Simulation summary

compound & system & theory & remark & integrated absorption intensity A gained per cell, as for one IR line of equal height [km/mol] \\
\hline
H-terminated Si(100)-(2×1) (one H per dimer atom) & gain peak (mostly the antisymmetric deformation of CH3 bonded to Al) in the infrared difference spectrum (after less before, reacting groups only, field normal to the surface, 20 cm-1 line width) of the step Si-H* + AlMe3 → Si-AlMe2* + CH4, cell area 1.2 nm² & r2SCAN+rVV10 & not checked against measurements; the product may have lower forms & 3.6 \\
β-Si3N4(0001) with 6.0 NH2 and 6.0 NH per nm² & gain peak (mostly the bend of NH bonded to two Si; the higher in wavenumber of 2 such) in the infrared difference spectrum (after less before, reacting groups only, field normal to the surface, 20 cm-1 line width) of the step N-H* + SiCl4 → N-SiCl3* + HCl, 1.5 nm² cell & r2SCAN+rVV10 & not checked against measurements; the product may have lower forms & 120 \\